DFT results

At the r²SCAN level, K5CuSb2 [R-3m] shows a ΔHf of -0.5 eV/atom. According to LDA, monoclinic Fe2Co3In [C2/m] (remark: doubtful: it includes the strain energy of another functional's geometry) has a ΔHf of 0.2 eV/atom. According to MACE-MPA-0 (machine-learned potential), trigonal PdPtMnTe6 [P312] has a ΔHf of -0.3 eV/atom. According to PET-OMat-S (machine-learned potential), orthorhombic CdSnSb2 [Amm2] has a ΔHf of 0.0 eV/atom. According to HSE06, tetragonal CoPd5Si3 [I-4m2] has a ΔHf of -0.6 eV/atom. At the RPA@r2SCAN level, tetragonal La2HfN2S2 [I4/mmm] (remark: doubtful: it includes the strain energy of another functional's geometry) shows a ΔHf of -2.1 eV/atom. At the PBEsol level, orthorhombic BaSrCa2Zn2N4 [Amm2] shows a ΔHf of -0.6 eV/atom. At the PBEsol level, Rb2LiCrI6 [P-3m1] shows a ΔHf of -1.2 eV/atom. At the r²SCAN level, Pb2Mo2NO5 [P4/mmm] shows a ΔHf of -1.5 eV/atom. At the r2SCAN-L level, tetragonal CdGa2SnAs4 [I-42m] shows a ΔHf of -0.3 eV/atom. At the r2SCAN+D3(BJ) level, triclinic C6Br4F8N2O6 [P-1] shows a ΔHf of -0.8 eV/atom. According to PBEsol, orthorhombic Mg2Pb3S3Se2 [Imm2] has a ΔHf of -0.8 eV/atom.